First-principles data

[r2SCAN ΔSCF on r2SCAN+rVV10 geometries] amorphous HfO2 surface at a coverage of 6.7 OH per nm², surface Hf atom (bonded to 6 O, and to N of the adsorbate; 3.0 Å below the adsorbate-free surface's top heavy atom) beside intact adsorbed Al(NMe2)3, surface coverage 0.84 nm⁻² (remark: its lab check passed, but had no case like this; one small patch, and a learned potential made the glass; its calibration, in a metal, may not carry over; at best metastable, as a reacted form is lower; less sure for a transition metal in a compound): BE(Hf 4f7/2) relative to E_vac of the surface prior to adsorption (single-line experimental calibration) = 20.90 eV